Simulation summary

[SCAN] orthorhombic InGa3P3As [Amm2, #38]: calculated direct gap Eg,dir = 1.108 eV
[HSE12] SnCaF4 [P4/mmm]: calculated direct gap Eg,dir = 5.416 eV